PET-OMat-S (machine-learned potential) gives Sc4TiVPt6 (space group C2/m, monoclinic) (remark: without LO-TO splitting) an ω_max(Γ) of 278 cm^-1. r²SCAN gives Lu3HfPd4 (space group Cm) (+0.8% uniaxial strain along [001]) (remark: without LO-TO splitting) an ω_max(Γ) of 161 cm^-1. PET-OMAD-S (machine-learned potential) predicts that In2Ga5P7 (space group R3m) (remark: without LO-TO splitting) has an ω_max(Γ) of 372 cm^-1. PBEsol gives GaIn4P2As3 (space group Imm2, orthorhombic) (+2% biaxial strain in the (001) plane) (remark: without LO-TO splitting) an ω_max(Γ) of 309 cm^-1. r²SCAN predicts that SnPbSi (space group P3m1, trigonal) (remark: without LO-TO splitting) has an ω_max(Γ) of 423 cm^-1. rVV10 gives graphite (carbon) (space group P63/mmc, hexagonal) (+2.4% shear strain between [11-20] and [0001]) (remark: doubtful: the differences between the cells may be largely numerical noise or rounding; without LO-TO splitting) an ω_max(Γ) of 1560 cm^-1. Experiment gives unstrained C (graphite, P63/mmc) a highest zone-centre phonon of 1587 cm⁻¹ (single crystal, E1u mode, infrared-active). HISS gives ScZrN2 (space group P4/mmm) (-0.5% uniaxial strain along [110]) (remark: without LO-TO splitting) an ω_max(Γ) of 551 cm^-1. CHGNet 0.3.0 (machine-learned potential) gives WCu3 (space group Pm-3m, cubic) (remark: without LO-TO splitting) an ω_max(Γ) of 207 cm^-1. r²SCAN gives Ge3Si2C (space group P3m1, trigonal) (remark: without LO-TO splitting) an ω_max(Γ) of 749 cm^-1. HSE06 predicts that NbWV4 (space group F-43m, cubic) (remark: without LO-TO splitting) has an ω_max(Γ) of 414 cm^-1. r²SCAN gives Tl2AgRhH6 (space group P-3m1, trigonal) (remark: without LO-TO splitting) an ω_max(Γ) of 1844 cm^-1. PET-OMat-S (machine-learned potential) gives WRuIr2 (space group P4/mmm, tetragonal) (remark: without LO-TO splitting) an ω_max(Γ) of 187 cm^-1. r²SCAN predicts that rock-salt cadmium selenide (-1% biaxial strain in the (001) plane) (remark: without LO-TO splitting) has an ω_max(Γ) of 106 cm^-1. Experiment gives unstrained CdSe (wurtzite, P63mc) a zone-centre TO phonon of 172 cm⁻¹ (single crystal, E1). r²SCAN+D3(BJ) predicts that fluorine (space group Cmce, orthorhombic) (remark: without LO-TO splitting) has an ω_max(Γ) of 1024 cm^-1. r²SCAN gives strontium zinc oxide (space group R-3m, rhombohedral) (+1% biaxial strain in the (10-10) plane) (remark: without LO-TO splitting) an ω_max(Γ) of 757 cm^-1. LDA predicts that Pb4SSe2Te (space group P4/mmm, tetragonal) (-1% biaxial strain in the (001) plane) (remark: without LO-TO splitting) has an ω_max(Γ) of 181 cm^-1. PET-OMat-S (machine-learned potential) predicts that AuNiIn (space group F-43m, cubic) (remark: without LO-TO splitting) has an ω_max(Γ) of 157 cm^-1. vdW-DF2 predicts that In2Ga2PSb3 (space group P3m1) (+1.6% uniaxial strain along [0001]) (remark: without LO-TO splitting) has an ω_max(Γ) of 255 cm^-1. r²SCAN gives PbBe3TeSSe2 (space group Cm, monoclinic) (remark: without LO-TO splitting) an ω_max(Γ) of 492 cm^-1. r²SCAN predicts that gamma′-Fe3PdN (remark: without LO-TO splitting) has an ω_max(Γ) of 681 cm^-1. PET-OMAD-S (machine-learned potential) gives Cs2PdSe2 (space group Immm, orthorhombic) (remark: without LO-TO splitting) an ω_max(Γ) of 229 cm^-1. r²SCAN gives hexagonal magnesium boron nitride (-0.75% biaxial strain in the (0001) plane) (remark: without LO-TO splitting) an ω_max(Γ) of 1855 cm^-1. r²SCAN gives SrMgOTe (space group P63mc, hexagonal) (remark: without LO-TO splitting) an ω_max(Γ) of 650 cm^-1. HSE06+D3 gives GaPSe4 (space group P-42c, tetragonal) (at 1.5 GPa) (remark: without LO-TO splitting) an ω_max(Γ) of 471 cm^-1. r²SCAN predicts that TaCrC (space group P3m1) (+1.5% biaxial strain in the (11-20) plane) (remark: without LO-TO splitting) has an ω_max(Γ) of 657 cm^-1. optPBE-vdW predicts that CdZn3Se3Te (space group P3m1, trigonal) (remark: without LO-TO splitting) has an ω_max(Γ) of 211 cm^-1. MACE-MPA-0 (machine-learned potential) predicts that Y4Se3O4 (space group Amm2) (remark: without LO-TO splitting) has an ω_max(Γ) of 471 cm^-1. PET-OMAD-S (machine-learned potential) gives Sc5GaN6 (space group Pmmm, orthorhombic) (remark: without LO-TO splitting) an ω_max(Γ) of 667 cm^-1. PBEsol predicts that SrMg2Ag3 (space group P6/mmm, hexagonal) (remark: without LO-TO splitting) has an ω_max(Γ) of 260 cm^-1. SevenNet-l3i5 (machine-learned potential) gives CaPdAlSi2 (space group I-4m2) (+2.4% biaxial strain in the (100) plane) (remark: without LO-TO splitting) an ω_max(Γ) of 383 cm^-1. PBEsol gives titanium dioxide-II (-1.2% uniaxial strain along [010]) (remark: without LO-TO splitting) an ω_max(Γ) of 809 cm^-1. When unstrained TiO2 (rutile, P42/mnm) is measured, the highest zone-centre phonon is 826 cm⁻¹ (single crystal, B2g mode). HSE06 gives VCr3B2 (space group Fmm2) (remark: without LO-TO splitting) an ω_max(Γ) of 710 cm^-1.